DFT results

CaMgGaTaO6 (010) in Pc, against: SiC
functional: band alignment (HSE06, as a correction to r2SCAN)
remark: about 1.4 eV less on a face of like energy
barrier for holes from cubic SiC by HSE06: 2.25 eV